When rock-salt AlP [Fm-3m] is calculated with r²SCAN, the ρ is 2.99 g cm⁻³, the decomposition energy (negative if stable) is 369 meV atom⁻¹, the cohesive energy (E_coh) is 3.86 eV atom⁻¹ and the electronic DOS g(EF) is 0.31 per eV per atom. As measured, AlP (F-43m) has a density of 2.42 g/cm³. As measured, AlP (zincblende, F-43m) has a cohesive energy of 198 kcal/mol.
When the (211) surface of AcOF [F-43m] is calculated with r²SCAN, the surface energy σ is 1.00 J m⁻².
We ran strained cells' levels (r2SCAN, without spin-orbit coupling) on InRh3S6 [I41/amd] (temperature: 900, bands: hse06, carriers: holes, doping: 19) and found that its hole deformation potential Ξh is 1.2 eV.
We ran HSE on Rb2BaGeTe4 [P21212] and found that its calculated minimum vertical gap between the valence and conduction bands is 1.47 eV.